Within PBEsol, the (100) face of GeSc2Te4 [I-4m2] (8.7 Å thick layer) is found to have a surface energy per unit area of 0.36 J m⁻². Within mBEEF, the (001) face of La5Ga2 [C2/c] (4.3 Å thick layer) (remark: doubtful: it includes the strain energy of another functional's geometry) is found to have a surface energy per unit area of 0.88 J m⁻².